Simulation summary

MgHg4Te5 (space group #119) by r2SCAN+rVV10 → modulus of elasticity in shear 13 GPa, Young's modulus 36 GPa
Mg7HgZn4O12 (space group P3m1) by r2SCANh → V/N 9.8 Å³/atom
ZrWSi (space group #62) by DFT-r2SCAN → bulk modulus B 200 GPa
forsterite (Mg2SiO4) (space group #62) by DFT-PBEsol → density 3.21 g cm⁻³, energy above the convex hull of competing phases -25 meV/atom; vs expt.: density = 3.21 g/cm³ (orthorhombic, 298 K)